Computed values

CaPdZn [Pnma, orthorhombic]
functional: DFT-r2SCAN
bandwidth of hyperbolic dispersion: 0.00 eV
avg. Im ε_inter for λ from 800 to 2500 nm: 30

Au6In2Sb [P-3m1]
functional: DFT-r2SCAN
bandwidth of hyperbolic dispersion: 0.00 eV
avg. Im ε_inter for λ from 800 to 2500 nm: 42